## TaRh in P4/nmm, no. 129, substitutional Sn on the Ta site, 1 in every 16 substituted
PBEsol results
density of states within about 0.4 eV of the Fermi level: 0.847 states/eV per atom

## ordered In0.25Al0.75As in P3m1, no. 156, neutral vacancy on the As sublattice (site 2 of 4), 32 atoms per supercell
LDA results
remark: doubtful: the moment doesn't fit the electron count, so bands are partly filled on this k-mesh
net spin moment of the cell: 0.711 μB
largest spin moment on one atom: 0.040 μB

## (10-10)-oriented PdWP2 surface in P63/mmc, no. 194, slab thickness = 11.8 Å
HSE06 results
density of states within about 0.2 eV of the Fermi level: 0.280 states/eV per atom

## (100)-oriented NaBTiO4 surface in I-4, no. 82, slab thickness = 12.3 Å
PBEsol results
electron affinity: 4.06 eV